DFT results

According to HSE06 at r2SCAN's lattice, a vacancy of Si next to interstitial H in zinc-blende SiGe [F-43m] (an ordered alloy, charge +1, C3v symmetry) (remark: the cell may be too small) has a defect bond length d_H-Ge from a single-k-point calculation in the 64-site supercell of 1.538 Å.
According to HSE06 at r2SCAN's lattice, a hydrogen–germanium defect pair (H<sub>i</sub>–Ge<sub>Al</sub>) in sapphire (Al<sub>2</sub>O<sub>3</sub>) (charge -2, C3 symmetry) has a d(H–Ge) at the defect of 1.529 Å.